* MgZn₃Hf₄N₈ [C2, No. 5]: HSE06 volume 13.6 Å³ per atom
* VCo₃Ni₃ [P6₃/m, No. 176]: r²SCAN+rVV10 (remark: doubtful: it includes the strain energy of another functional's geometry) formation energy -0.09 eV per atom
* Ca2V2O7 [C2/m], (110) surface, 16.7 Å film: r²SCAN electron affinity 3.51 eV
* Ta₄V₄GaGe₃ [P2/m, No. 10]: HSE06 volume 15.0 Å³ per atom
* V₃CoNi₂Si₃ (112̄0) surface [P3m1, No. 156], slab thickness = 3.7 Å: r²SCAN (remark: doubtful) calculated band gap 0.00 eV
* Ta₉Ni₂S₆ [P6̄2m, No. 189]: HSE06 density of states within about 0.4 eV of the Fermi level 0.297 states/eV per atom
* YGaAl6N8 [P-42m], neutral Cu interstitial, 32-atom cell: PBEsol (remark: doubtful) net spin moment of the cell 0.253 μB, largest spin moment on one atom 0.009 μB
* SrHfO₃ [Cmcm, No. 63], Na at the Sr position (Na_Sr) (4-fold site), with 25% sodium: r²SCAN net spin moment of the cell 1 μB, largest spin moment on one atom 0.141 μB
* Au9CuIn2 [P4/mmm], Hg substituting for Au (site 3 of 4), 1 in 18: PBEsol density of states within about 0.4 eV of the Fermi level 0.323 states/eV per atom
* Ta₂Ru₃Co₃ [P4mm, No. 99]: r²SCAN density of states within about 0.4 eV of the Fermi level 1.028 states/eV per atom
* ScNbGe (001) surface [I4/mmm, No. 139], slab thickness = 22.2 Å: HSE12 density of states within about 0.2 eV of the Fermi level 0.520 states/eV per atom
* MgZn₂Se₂Te [Cm, No. 8]: r²SCAN volume 25.9 Å³ per atom
* γ-K₂CO₃, neutral vacant O site (Va_O) (site 3 of 3), 24 atoms/cell: HISS calculated widest gap near the Fermi level 4.679 eV, calculated gap between filled and empty levels 4.679 eV
* CsCl-type YbZn, Al at the Zn position (Al_Zn), 1 of 16 replaced: r²SCAN (remark: doubtful) density of states within about 0.4 eV of the Fermi level 4.111 states/eV per atom
* Ta₂NbMoS₈ [Pmm2, No. 25]: HSE06+D3(BJ) density of states within about 0.4 eV of the Fermi level 0.375 states/eV per atom
* VWRu (100) surface [P4/nmm, No. 129], slab thickness = 7.6 Å: r²SCAN work function 3.94 eV
* V₁₁Cr [Cmmm, No. 65]: HSE06 calculated band gap 0.00 eV
* CoPt₂Ni (110) surface [P4/mmm, No. 123], slab thickness = 3.8 Å: MVS work function 5.09 eV
* YInSe₂ [R3̄m, No. 166], Sn at the Y position (Sn_Y), 1 of 7 replaced: r²SCAN substitution energy 4.70 eV
* Sc₃RhCo₂ (110) surface [P4/mmm, No. 123], slab thickness = 8.8 Å: r²SCAN density of states within about 0.2 eV of the Fermi level 0.626 states/eV per atom, spin polarisation near the Fermi level -25.39 %, largest spin moment on one atom 1.469 μB
* Ir₂Si (100) surface [Pnma, No. 62], slab thickness = 5.3 Å: r²SCAN+SOC work function 5.16 eV
* In₂Ga₆P₇As [Cm, No. 8], neutral P on the Ga site (P_Ga) (site 4 of 4), 32-atom supercell, referenced to the pure elements: HSE06 (remark: doubtful: it includes the strain energy of another functional's geometry) formation energy 3.16 eV
* PtNi₆Zn₂ (100) surface [C2/m, No. 12], slab thickness = 3.8 Å: vdW-DF density of states within about 0.2 eV of the Fermi level 1.399 states/eV per atom, spin polarisation near the Fermi level -65.89 %, largest spin moment on one atom 0.715 μB
* Sn₃Ge₄C (112̄0) surface [P3m1, No. 156], slab thickness = 4.0 Å: r²SCAN+rVV10 surface energy 0.75 J/m²